First-principles data

PBEsol run on α-cristobalite SiO2(101) slab bearing 4.9 single silanols (≡Si-OH) per square nanometer of surface, band of the symmetric Hf-N stretch of N bonded to two C and Hf (mixed with the rock of CH3 bonded to N; symmetric N-C stretch of CH3 bonded to N; one mode per cell) at the reacting site after the step La-O-H* + Hf(NMe2)4 → La-O-Hf(NMe2)3* + HNMe2 (earlier: LaCp3 binds at O-H and loses Cp as CpH, then H2O replaces the grafted group's Cp with OH, releasing CpH (twice)), 1.6 nm² surface cell (remark: not checked against measurements; another conformer than in r2SCAN+rVV10; other bonds also changed, which the equation doesn't show; the product may have lower forms) finished: infrared intensity per cell for polarization perpendicular to the surface = 4.1 km/mol
r2SCAN+rVV10 run on clean Ru(0001), band of the symmetric Ru-O stretch of O bonded to three Ru (one mode per cell) at the reacting site after the step OMe* → O* + CH3* (earlier: OMe is adsorbed alone), 1.0 nm² surface cell (remark: not checked against measurements; the product may have lower forms) finished: infrared intensity per cell for polarization perpendicular to the surface = 3.3 km/mol
r2SCAN+rVV10 run on amorphous Si3N4 surface carrying 4.3 × 10¹⁴ NH2/cm² and 4.3 × 10¹⁴ NH/cm², band of the symmetric N-H stretch of weakly hydrogen-bonded NH2 bonded to Si (one mode per cell) at the reacting site before the step N-H* + HfCl4 → N-HfCl3* + HCl, 1.2 nm² surface cell (remark: not checked against measurements; one small patch, and a learned potential made the glass) finished: infrared intensity per cell for polarization perpendicular to the surface = 3.2 km/mol
PBEsol run on hydroxylated α-Al2O3(0001) (15.3 bridging OH/nm²), band of the rock of CH3 bonded to Si (mixed with the bend of OH bonded to two Al; the 2nd highest in wavenumber of 3 such; 2 modes per cell) at the reacting site after the step O-H* + O-SiMe2(NMe2)* → (O)2SiMe2* + HNMe2 (earlier: SiMe2(NMe2)2 binds at O-H and loses NMe2 as HNMe2), 1.4 nm² surface cell (remark: not checked against measurements; the product may have lower forms) finished: infrared intensity per cell for polarization perpendicular to the surface = 10 km/mol
r2SCAN+rVV10 run on amorphous InGaZnO4 with 6.9 OH per nm², band of the Hf-O stretch of OH bonded to Hf and In (mixed with the bend of OH bonded to Ga and In; one mode per cell) at the reacting site before the step O-H* + O-HfCl3* → (O)2HfCl2* + HCl (earlier: HfCl4 binds at O-H and loses Cl as HCl), 1.2 nm² cell (remark: not checked against measurements; one small patch, and a learned potential made the glass) finished: infrared intensity per cell for polarization perpendicular to the surface = 4.2 km/mol
rev-vdW-DF2 run on bare Mo(110), band of the symmetric C-H stretch of CH3 bonded to Al (one mode per cell) at the reacting site after the step AlHMe2 → AlMe2* + H*, 1.1 nm² cell (remark: not checked against measurements; the product may have lower forms) finished: infrared intensity per cell for polarization perpendicular to the surface = 6.6 km/mol
PBEsol run on bare Ir(111), band of the Ta-Cl stretch of Cl bonded to Ta (one mode per cell) at the reacting site after the step TaCl5 → TaCl4* + Cl*, 1.0 nm² cell (remark: not checked against measurements; the product may have lower forms) finished: infrared intensity per cell for polarization perpendicular to the surface = 21 km/mol
PBEsol run on dimerized Si(100) slab (2×1 reconstruction, one terminal H per dimer atom), band of the skeletal bend at Mo bonded to three N and Si (mixed with the motion of the slab's own bonds; the lower in wavenumber of 2 such; one mode per cell) at the reacting site after the step Si-H* + Mo(NtBu)2(NMe2)2 → Si-Mo(NtBu)2(NMe2)* + HNMe2, 1.2 nm² surface cell (remark: not checked against measurements; the product may have lower forms; less sure, as it couples to atoms that were held; rough, from few k-points) finished: sum of the two in-plane components of the infrared intensity per cell = 1.3 km/mol
PBEsol run on H/Ge(001)-(2×1), band of the bend of GeH bonded to two Ge (the higher in wavenumber of 2 such; one mode per cell) at the reacting site after the step H* + H* → H2(g) (with both atoms from the first of two neighbouring top atoms that aren't dimerised (GeH-H and GeH-H); each site atom also has an outer H), 2.6 nm² surface cell (remark: not checked against measurements; the product may have lower forms) finished: infrared intensity per cell for polarization perpendicular to the surface = 0.0 km/mol
r2SCAN+rVV10 run on hydroxylated (-111)-oriented monoclinic HfO2 surface with 2.3 × 10¹⁴ terminal and 2.3 × 10¹⁴ bridging OH per cm², band of the O-H stretch of weakly hydrogen-bonded OH bonded to Al and Hf (one mode per cell) at the reacting site after the step O-H* + AlEt3 → O-AlEt2* + C2H6, 1.3 nm² surface cell (remark: not checked against measurements; the product may have lower forms) finished: infrared intensity per cell for polarization perpendicular to the surface = 4.0 km/mol
rev-vdW-DF2 run on GaAs(110) fully covered with Ga–OH and As–H groups (one adsorbate per top-layer Ga or As), band of the O-H stretch of hydrogen-bonded OH bonded to Ga (one mode per cell) at the reacting site after the step O-H* + MoO2Cl2 → O-MoO2Cl* + HCl, 1.4 nm² surface cell (remark: not checked against measurements; the product may have lower forms) finished: infrared intensity per cell for polarization perpendicular to the surface = 60 km/mol
HSE06-D3(BJ) run on bare (100) surface of MgO, band of the rock of CH3 bonded to Si (mixed with the antisymmetric Si-C stretch of CH3 bonded to Si; the 3rd highest in wavenumber of 3 such; one mode per cell) at the reacting site after the step SiMe3(NMe2) → SiMe3* + NMe2*, 1.4 nm² surface cell (remark: not checked against measurements; the product may have lower forms) finished: infrared intensity per cell for polarization perpendicular to the surface = 0.0 km/mol